First-principles data

DFT-PBEsol gives the (100) surface plane of AgSn4Se5 (I4/m) (9.2 Å slab) a vacuum work function of 4.55 eV.

r2SCAN+D3(BJ)-ATM gives the (100) surface plane of YZn2Ga2 (I4/mmm) (8.1 Å slab) a vacuum work function of 4.20 eV.

DFT-r2SCAN gives the (110) surface plane of Co2Pt2Cu (Imm2) (8.5 Å slab) a vacuum work function of 5.15 eV.

DFT-HSE06 predicts that the (110) surface plane of Ta5WRu4 (P4/mmm) (9.0 Å slab) has a vacuum work function of 4.69 eV.

DFT-r2SCAN gives a (110)-oriented film of Zr2TaFe (ca. 9 Å thick, outermost iron exchanged for cobalt) a vacuum work function of 3.91 eV.

DFT (LDA) gives a (10-10)-oriented film of Sc3Pt2 (≈12-Å-thick layer) a vacuum work function of 4.03 eV.

DFT-HSE06 predicts that the (110) surface of Mn4CoAl5 (P4/mmm) (3.9 Å film) has a vacuum work function of 4.29 eV.

DFT-PBEsol gives a (100)-oriented film of SrPt2ZnGe (ca. 9 Å thick, in the ordered crystal's own setting, outermost Pt sites occupied by Ir) a vacuum work function of 3.87 eV.

DFT-PBEsol predicts that the (100) surface plane of BaRhIrSn2 (P4/nmm) (9.2 Å slab) has a vacuum work function of 3.70 eV.

DFT-HSE06 gives the (001) surface plane of Sc3BiTe2 (Immm) (12.4 Å slab) a vacuum work function of 3.13 eV.

SCAN+rVV10 gives the (001) surface of PdBiAs (P213) (12.7 Å film) a vacuum work function of 4.61 eV.

DFT-HSE06 gives the (100) surface plane of CoPd3Ni4 (I4/mmm) (9.2 Å slab) (remark: doubtful: the cells may be in different spin or electronic states, so their differences needn't come from the stated change) a vacuum work function of 4.43 eV.

DFT-HSE06 gives the (010) surface plane of TaRuSi (P21/m) (7.4 Å slab) a vacuum work function of 4.51 eV.

DFT-HSE06 predicts that the (11-20) surface plane of SrCaRhGa (R3m) (6.4 Å slab) has a vacuum work function of 3.02 eV.

DFT-r2SCAN predicts that the (110) surface plane of Cs2HgF6 (Fm-3m) (12.8 Å slab) has a vacuum work function of 7.49 eV.

DFT-r2SCAN gives the (100) surface plane of Mg2Ru2P (P4/mbm) (12.0 Å slab) a vacuum work function of 3.53 eV.

DFT-PBEsol gives the (010) surface of La3Pd2Sn4 (C2/m) (7.0 Å film) a vacuum work function of 3.74 eV.

DFT-PBEsol predicts that the (110) surface of ScAgZnAl (F-43m) (6.8 Å film) has a vacuum work function of 4.20 eV.

SG4 gives the (010) surface plane of LuB2C (Pbam) (13.5 Å slab) a vacuum work function of 3.47 eV.

r2SCAN+D3(BJ)-ATM predicts that the (110) surface plane of Ta2Ir2AlSb (I-42d) (8.6 Å slab) has a vacuum work function of 4.39 eV.

DFT-r2SCAN gives the (100) surface plane of SrFeB (P4/nmm) (5.5 Å slab) (remark: doubtful) a vacuum work function of 2.98 eV.

DFT-PBEsol gives a (10-10)-oriented film of YPt2Sn (ca. 12 Å thick, outermost platinum exchanged for nickel) a vacuum work function of 3.52 eV.

DFT-PBEsol gives the (11-20) surface plane of La6RhCo2 (P-31m) (13.9 Å slab) a vacuum work function of 2.66 eV.

DFT-HSE06 gives the (11-20) surface plane of Zr6InC (R-3) (8.5 Å slab) a vacuum work function of 3.42 eV.

DFT-PBEsol predicts that the (110) surface plane of BaCa2Sn (Cmcm) (9.5 Å slab) has a vacuum work function of 3.10 eV.

DFT (LDA) gives the (010) surface plane of Ti3Se (Cmcm) (4.7 Å slab) a vacuum work function of 4.02 eV.

DFT-r2SCAN gives the (100) surface of Fe3Al (I4/mmm) (8.0 Å film) a vacuum work function of 4.82 eV.

DFT (LDA) gives the (110) surface plane of NiSbAs (Pmn21) (8.9 Å slab) a vacuum work function of 4.72 eV.

HISS predicts that a (100)-oriented film of Ta4Mo (≈11-Å-thick layer, film plane {210} in the underlying cubic frame, outermost Ta exchanged for Ni) has a vacuum work function of 4.47 eV.

DFT-PBEsol gives the (100) surface plane of HfNb5C4 (C2/m) (13.2 Å slab) a vacuum work function of 4.23 eV.

DFT-PBEsol gives a (10-10)-oriented film of Sr2Ag6Sn (ca. 10 Å thick, in the ordered crystal's own setting, outermost Ag sites occupied by Au) a vacuum work function of 3.08 eV.

DFT-PBEsol predicts that the (10-10) surface plane of URuGa (P-62m) (5.8 Å slab) has a vacuum work function of 3.33 eV.